First-principles data

Ti4NbC3N2 (R-3m), (10-110) surface
functional: the study of adsorption in HSE06+D4 (starting from r²SCAN's structures)
Cl adsorption energy (HSE06+D4): -1.28 eV

Y2Ni2In(010) surface (#65), slab: large
functional: the study of adsorption in HSE06+D4 (starting from r²SCAN's structures)
Cl adsorption energy (HSE06+D4): -2.78 eV
energy of adsorption of OH from the D4-corrected HSE06 hybrid functional: -1.93 eV
HSE06-D4 adsorption energy of Cl relative to that of OH: -0.85 eV

Ti2Nb2C3 (C2/m), (31-1) surface
functional: the study of adsorption in HSE06+D4 (starting from r²SCAN's structures)
Cl adsorption energy (HSE06+D4): -2.49 eV

Ruddlesden-Popper Sr2TiO4(001) surface (#139)
functional: the study of adsorption in HSE06+D4 (starting from r²SCAN's structures)
Cl adsorption energy (HSE06+D4): 0.30 eV

Pr2Ni5B4(001) surface (#12)
functional: the study of adsorption in HSE06+D4 (starting from r²SCAN's structures)
Cl adsorption energy (HSE06+D4): -2.83 eV